ordered Hf1.5Ti0.5InC (No. 156) was studied in r²SCAN, where its DOS(EF) (with SOC) equals 0.25 per eV per atom. Within r²SCAN, BiGa2Al(BO3)4 (C2) is found to have a 2p-projected electron count per O site in the occupied bands of 5.0 and a centroid of the occupied O 2p PDOS (E_VBM = 0) of -3.41 eV. O4ScVZn (No. 12) was studied in r2SCAN+U, where its EFG tensor eigenvalue Vzz for Zn equals -1.12 ×10²¹ V/m², its zinc electric field gradient (EFG) asymmetry parameter equals 0.07, its modulus of the zinc nuclear quadrupole coupling e²Qq/h equals 3.29 MHz, its highest nuclear quadrupole resonance frequency of zinc equals 0.986 MHz, its EFG tensor eigenvalue Vzz for V equals -7.40 ×10²¹ V/m² and its vanadium electric field gradient (EFG) asymmetry parameter equals 0.65. Within HSE, Cu4K2S9Y4 (No. 12) is found to have a calculated E_gap of 1.8 eV. Within r2SCAN+rVV10, C5H3N3O5 (No. 33) is found to have a mean net atomic charge of C from Bader analysis of 0.56 e, a mean net atomic charge of H from Bader analysis of 0.32 e, a mean net atomic charge of O from Bader analysis of -0.63 e and a mean net atomic charge of N from Bader analysis of -0.20 e. C8H7N3S2 (No. 19) was studied in r2SCAN+rVV10, where its me* equals 3.30 m0. Within r²SCAN, LiNp2O8V (No. 65) is found to have an abs(m_spin) on Np (SOC) of 1.21 Bohr magnetons, an abs(m_spin) on V (SOC) of 0.88 Bohr magnetons and a net spin moment with SOC of 3.78 μB per formula unit. Within r2SCAN shifted to the HSE06 gap, KO8P2Te (No. 147) is found to have a calculated optical absorption onset relative to Eg of 1.82 eV, an optical absorption edge at 10 μm⁻¹ (direct transitions only) of 3.04 eV, a direct-transition absorption coefficient α(589 nm) of 0.00 per μm and a maximum theoretical PV efficiency for a 0.5-micrometer-thick absorber (direct absorption only) of 1.5 %.